First-principles data

Q: What does DFT (PBEsol) give for Ti3AsSe3 (space group P63/m)?
A: The density of electronic states g(E) within roughly 0.4 eV on either side of the Fermi level is 0.652 states/eV per atom.

Q: What does HSE06 hybrid DFT give for a neutral Al vacancy (site 5 of 6) in GaAl3As4 (space group P3m1) (64-atom cell) (remark: doubtful: the moment doesn't fit the electron count, so bands are partly filled on this k-mesh)?
A: The calculated largest energy gap near the Fermi level is 0.953 eV, the calculated energy of the lowest unoccupied state relative to the highest occupied state is 0.000 eV, the total spin moment ms of the cell is 1.5 μB and the largest local magnetic moment (spin contribution) is 0.299 μB.
In the lab, undoped Ga0.25Al0.75As (alloy, F-43m) shows a band gap of 2.0 eV (300 K, indirect, Schottky barrier photoresponse).

Q: What does DD-r²SCANH give for an Ag substitutional on Mg (Ag_Mg) in magnesium aluminium oxide (space group Cmcm, orthorhombic) (sublattice concentration 1/10)?
A: The calculated energy of the lowest unoccupied state relative to the highest occupied state is 4.398 eV, the total spin moment ms of the cell is 1 μB and the largest local magnetic moment (spin contribution) is 0.546 μB.

Task: estimate the HSE06 hybrid DFT result for a neutral Ni-on-Ga antisite (Ni_Ga) (12-fold site) in Y-Ni-Ga compound YNi4Ga6 (space group P-6m2, hexagonal) (pure-element reservoirs, 33-atom supercell) (remark: doubtful: it includes the strain energy of another functional's geometry).
Answer: formation energy 0.8 eV

Task: estimate the r²SCAN+D3(BJ)-ATM result for a two-dimensional (2D) nanosheet of hafnium zirconium vanadium sulfide (HfZrVS6) (space group Cm, monoclinic) (1 monolayer).
Answer: net spin moment 0.1 μ_B/atom

Task: estimate the WC result for the (100) surface plane of thallium gallium selenide (space group I4/mcm, tetragonal) (film thickness 15.9 Å).
Answer: electron affinity (EA) 5.0 eV

Task: estimate the DFT (PBEsol) result for the (11-20) surface of IrCo2AgAl4 (space group R-3m) (6.3 Å film) (remark: doubtful).
Answer: density of electronic states g(E) within roughly 0.2 eV on either side of the Fermi level 0.632 states/eV per atom

Q: What does HSEsol give for the (11-20) surface of K3Na3Bi2 (space group P3m1) (5.6 Å film)?
A: The electron affinity (EA) is 2.1 eV.

Task: estimate the DFT-LDA result for a W substitutional on Mg (W_Mg) in dimagnesium silicide (space group Fm-3m, cubic) (sublattice concentration 1/32) (remark: doubtful: it includes the strain energy of another functional's geometry).
Answer: energy of substitution 2.9 eV

Task: estimate the HSE06 hybrid DFT result for an Al substitutional on Sn (Al_Sn) in a sheet of At2Sn (sublattice concentration 1/12).
Answer: electron affinity (EA) 3.9 eV

Q: What does HSE06 hybrid DFT give for a Pb substitutional on Ti (Pb_Ti) (8-fold site) in hexagonal pentatitanium trisilicide (sublattice concentration 1/30)?
A: The energy of substitution is 4.7 eV.

Task: estimate the EAM (force field) result for the Ti-Mo-Pt compound Ti3MoPt (space group Cmcm, orthorhombic).
Answer: compression modulus 160 GPa